At the DFT (r2SCAN) level, MgScGaO4 (Imma) shows a static dielectric constant κ of 12.
According to DFT (r2SCAN), Ca2P2Se6 (P21/c, no. 14) has a static dielectric constant κ of 11.
According to r²SCAN+U and HSE06, ErCrTeO6 (P-31c, no. 163) has a static dielectric constant κ of 12.
At the r²SCAN+U and HSE06 level, NiRhF6 (R-3, no. 148) shows a static dielectric constant κ of 5.
According to r²SCAN and r²SCAN+rVV10, WSeS (P-3m1, no. 164) has a static dielectric constant κ of 11.
At the DFT (r2SCAN) level, NaSr4Sb3O12 (P21/c, no. 14) shows a static dielectric constant κ of 18. Experiment gives NaSr4Sb3O12 (cubic) a static permittivity of 8.36 (at 1 MHz).
At the r²SCAN and r²SCAN+rVV10 level, MgGa2Te3Se (P1) shows a static dielectric constant κ of 10.
At the r²SCAN+U and HSE06 level, FeSO3 (R-3, no. 148) shows a static dielectric constant κ of 8.
According to DFT (r2SCAN), LiHgPO4 (P-421m, no. 113) has a static dielectric constant κ of 8.
At the r²SCAN and r²SCAN+rVV10 level, Ba2Cu2ThSe5 (C2/m, no. 12) shows a static dielectric constant κ of 14.
At the DFT (r2SCAN) level, CdPtF6 (R-3, no. 148) shows a static dielectric constant κ of 5.
According to DFT (r2SCAN), ErCuW2O8 (P-1, no. 2) has a static dielectric constant κ of 18.